Computed values

## polar orthorhombic (Pca21) Hf0.5Zr0.5O2 with C on 6.25% of the cation sites, stress-free, one quasi-random Hf15Zr15C2O64 cell
r2SCAN+rVV10 results
average volume per cation: 33.52 Å^3
average anion off-centering along the polar direction, relative to the fluorite sites: 0.263 angstrom

## N vacancy close to the SiO<sub>2</sub>/GaN interface for the two polar orientations of GaN, 1.3 Å into the GaN from interface 1, the Ga face, (0001), of GaN against SiO2, total charge +2, reaction: H in the N vacancy → the vacancy + H on a nearby anion
r2SCAN + transition-state theory with a kT/h prefactor results
remark: one path at one site in one model; not checked against measurements
order of magnitude, log10(k/s⁻¹), of the forward rate with zero-point vibrational energy correction at 125 °C: -3.0
order of magnitude, log10(k/s⁻¹), of the forward rate with zero-point vibrational energy correction at 400 °C: 3.7
zero-point-corrected log10 of the reverse reaction rate in s⁻¹ at 125 °C: -6.5
zero-point-corrected log10 of the reverse reaction rate in s⁻¹ at 400 °C: 1.7